Calculated properties

The (110) facet of AuP4Sn5 in I4/mmm (11.1 Å thin film) was studied in rev-vdW-DF2, where its density of states within about 0.2 eV of the Fermi energy equals 0.417 states/eV per atom.

An antimony atom occupying a tantalum lattice site (Sb_Ta) in L12 Rh3Ta in Pm-3m (1-in-8 replacement) was studied in HSE, where its substitution energy E_sub equals 1.36 eV.

Within PET-OMAD-S (machine-learned potential), Sc5Ag4Zn in P4/mmm is found to have a formation energy from the elements of -0.32 eV atom⁻¹.

C4MoNb2Ti in I-4m2 was studied in PET-MAD-S 1.6 (machine-learned potential), where its single-crystal elastic constant C44 equals 108.0 GPa, its Poisson's ratio (Hill) equals 0.263, its longitudinal sound velocity vl (polycrystalline) equals 8.002 km/s, its transverse wave speed cT in a polycrystalline solid equals 4.541 km/s and its Debye temperature from elastic constants equals 680.9 K.

Ag substituting for Ir in MoCr4Ir in F-43m (1 in 4) was studied in GGA-PBEsol, where its density of states within about 0.4 eV of the Fermi energy equals 0.936 states/eV per atom.

Neutral antisite tellurium on the sulfur sublattice (Te_S) (site 2 of 2) in Hf3S2SeTe3 in Cm (vs. pure elements, 27 atoms/cell) was studied in DFT-LDA (remark: doubtful: it includes the strain energy of another functional's geometry), where its formation energy equals 1.17 eV.

Within WC, the (110) facet of CoRuSc2 in Fm-3m (4.4 Å thin film) is found to have a net spin moment of 0.21 μB/atom.

The (100) facet of Ag2Al6Ga in C2/m (16.9 Å thin film) was studied in r²SCAN-L, where its E_vac − EF equals 4.08 eV.

Within r²SCAN+rVV10, a neutral Al vacancy (site 2 of 2) in GaAl6As7 in R3 (56-atom cell) is found to have a total spin magnetic moment of the cell of 3 μ_B and a largest single-site spin moment (m_max) of 0.335 μ_B.

The (110) facet of MoNb2V in F-43m (8.9 Å thin film) was studied in r²SCAN, where its specific surface energy equals 2.41 J m⁻².

The (100) surface of HfSe in I41md (8.8 Å film) was studied in r²SCAN, where its specific surface energy equals 1.45 J m⁻².

Within WC, a zinc atom occupying an indium lattice site (Zn_In) in AlCInSc2 in P4/mmm (25% Zn doping) is found to have a density of states within about 0.4 eV of the Fermi energy of 0.360 states/eV per atom.